First-principles data

r2SCAN+rVV10 gives monoclinic AgCuZrTe3 in C2/m an electrons per atom (filled shells, Te 5s) of 1.8, a band centre from the valence band top (filled shells, Te 5s) of -11.47 eV, an electrons per atom (filled shells, Te 5p) of 4.5 and a band centre from the valence band top (filled shells, Te 5p) of -2.97 eV.